Computed values

When one impact of a neutral 50 eV Ar atom on (100) surface of silicon, initially bare with p(2×2) buckled dimers, after addition of 13.5 fluorine atoms per square nanometer (incident at 30° from the normal, on a line that passes 1.53 Å from F 1.0 Å above the top and 1.74 Å from F 0.9 Å above the top, slab at 0 K) is calculated with r2SCAN+rVV10 on r2SCAN geometries (remark: not checked against measurements; a longer run might end differently; one trajectory, not a mean), the lasting energy change (of the relaxed slab and whatever left it, at rest, over the untouched slab and the free projectile) is 5.75 eV.